Computed values

formula & symmetry & case & theory & remark & result \\
\hline
Ti2Ni-type Hf2Rh & - & - & r²SCAN+SOC & - & density of states within about 0.4 eV of the Fermi level 0.807 states/eV per atom \\
NaPoSe2 & I4_1/amd & neutral Na-site vacancy (V_Na), 32 atoms per supercell & r2SCAN & - & density of states within about 0.4 eV of the Fermi level 0.196 states/eV per atom \\
hcp Ru & - & substitutional Gd (Gd_Ru), sublattice concentration 1/36 & PBEsol & - & density of states within about 0.4 eV of the Fermi level 0.855 states/eV per atom; spin polarisation near the Fermi level -0.20 %; net spin moment of the cell 6.877 μB; largest spin moment on one atom 6.884 μB \\
Ru3Pd2Ni3Ge8 & Pm & neutral Ru interstitial, 32-atom cell & r²SCAN-L & - & density of states within about 0.4 eV of the Fermi level 0.384 states/eV per atom \\
WRh6Sn & P4/mmm & neutral Rh-site vacancy (V_Rh) (next to 8 Rh and 4 Sn), 32 atoms per supercell & v2-sregTM & - & density of states within about 0.4 eV of the Fermi level 0.672 states/eV per atom \\
TaMoSe3Te & Pmm2 & neutral Te-site vacancy (V_Te), 24 atoms per supercell & OFR2 & doubtful: the cells may differ in a second way, such as a distortion that only some of them made, so their differences needn't come from the stated change & density of states within about 0.4 eV of the Fermi level 0.493 states/eV per atom \\
Sc3As2Te & P6_3/mmc & - & HSE06 & - & density of states within about 0.4 eV of the Fermi level 0.241 states/eV per atom \\
MoSn4S10 & C2/m & - & r²SCAN+rVV10 & - & density of states within about 0.4 eV of the Fermi level 0.197 states/eV per atom; spin polarisation near the Fermi level 76.94 %; largest spin moment on one atom 1.484 μB \\
TiO & P-62m & Pt substituting for Ti (6-fold site), 1 in 18 & r2SCAN & - & density of states within about 0.4 eV of the Fermi level 0.236 states/eV per atom \\
Pt2InS3 & P-3m1 & - & HSEsol & - & density of states within about 0.4 eV of the Fermi level 0.216 states/eV per atom \\
La4PdPt7Ag2Ga6 & I-42m & - & PBEsol & - & density of states within about 0.4 eV of the Fermi level 0.544 states/eV per atom; energy of mixing from La2Pd4AgGa3 and La2Pt4AgGa3 in the P-4m2 structure -4.270 meV/atom \\
Fe6PdNi5 & Cmmm & - & PBEsol & - & density of states within about 0.4 eV of the Fermi level 0.820 states/eV per atom; spin polarisation near the Fermi level -29.04 %; largest spin moment on one atom 2.692 μB \\
MgLa2Zn3Al4 & C222 & Hg dopant on an Al site (Hg_Al) (site 1 of 3), sublattice concentration 1/12 & WC & - & density of states within about 0.4 eV of the Fermi level 0.360 states/eV per atom \\
CsCl-type NiMn & - & - & WC & - & density of states within about 0.4 eV of the Fermi level 0.807 states/eV per atom; spin polarisation near the Fermi level -41.42 %; largest spin moment on one atom 3.371 μB \\
CrFeRh14 & P4/mmm & neutral Rh-site vacancy (V_Rh) (site 5 of 5), 32 atoms per supercell & vdW-DF-C09 & - & density of states within about 0.4 eV of the Fermi level 1.338 states/eV per atom; spin polarisation near the Fermi level 6.93 %; net spin moment of the cell 8.12 μB; largest spin moment on one atom 2.929 μB \\
Ca2HfPt7P3 & F222 & - & TM & - & density of states within about 0.4 eV of the Fermi level 0.334 states/eV per atom \\
Au4Cu & I4/mmm & Pd substituting for Au (next to 8 Au and 4 Cu), 1 in 20 & LDA & doubtful: the k-mesh, or the interpolation on it, may be too coarse & density of states within about 0.4 eV of the Fermi level 0.262 states/eV per atom \\
SrIrCoSi2 & I-4m2 & - & r2SCAN & - & density of states within about 0.4 eV of the Fermi level 0.351 states/eV per atom \\
Pd2Au3In3 & P31m & neutral Pd antisite on the In site (Pd_In), 24 atoms per supercell & r²SCAN+SOC & - & density of states within about 0.4 eV of the Fermi level 0.311 states/eV per atom \\
W2CoPt & I4/mmm & neutral Co-site vacancy (V_Co), 36 atoms per supercell & PBEsol & - & density of states within about 0.4 eV of the Fermi level 0.723 states/eV per atom \\
ordered Mg0.5Zn0.5Sc & P4/mmm & neutral Mg-site vacancy (V_Mg), 32 atoms per supercell & GAM & - & density of states within about 0.4 eV of the Fermi level 0.986 states/eV per atom \\
alpha-Ti & P6_3/mmc & substitutional Ga (Ga_Ti), x_Ga = 5.56% & HSE06 & - & density of states within about 0.4 eV of the Fermi level 0.654 states/eV per atom \\
TiNbAl2 & P4/mmm & - & optPBE-vdW & - & density of states within about 0.4 eV of the Fermi level 0.637 states/eV per atom \\
Ta3W13 & Amm2 & - & HISS & - & density of states within about 0.4 eV of the Fermi level 0.266 states/eV per atom \\
La2Cu2P3 & P-1 & neutral Cu-site vacancy (V_Cu) (5-fold site), 28 atoms per supercell & HSE06 & - & density of states within about 0.4 eV of the Fermi level 0.273 states/eV per atom \\
Pt3Pd4Au & C2/m & - & HSE06 & - & density of states within about 0.4 eV of the Fermi level 1.095 states/eV per atom \\
Pd7Au3Zn2 & Fmmm & Hg dopant on a Zn site (Hg_Zn), sublattice concentration 1/6 & r2SCAN & - & density of states within about 0.4 eV of the Fermi level 0.667 states/eV per atom \\
monoclinic NbTe2 & C2/m & Au dopant on a Nb site (Au_Nb) (site 2 of 2), sublattice concentration 1/9 & r2SCAN & - & density of states within about 0.4 eV of the Fermi level 0.493 states/eV per atom \\
Mg5PtZn4 & P4/mmm & Li dopant on a Mg site (Li_Mg) (next to 6 Mg and 8 Zn), sublattice concentration 1/20 & r²SCAN+SOC & doubtful & density of states within about 0.4 eV of the Fermi level 0.255 states/eV per atom \\
Zr6Ti12O & R-3m & neutral H interstitial, 38-atom cell & r2SCAN & - & density of states within about 0.4 eV of the Fermi level 1.056 states/eV per atom \\
hexagonal TiB2 & - & As dopant on a Ti site (As_Ti), sublattice concentration 1/8 & r²SCAN+rVV10 & - & density of states within about 0.4 eV of the Fermi level 0.154 states/eV per atom \\
LiEuPSe4 & Ama2 & As dopant on a P site (As_P), x_As = 25% & HSE06 & - & density of states within about 0.4 eV of the Fermi level 0.004 states/eV per atom; net spin moment of the cell 28 μB; largest spin moment on one atom 6.961 μB \\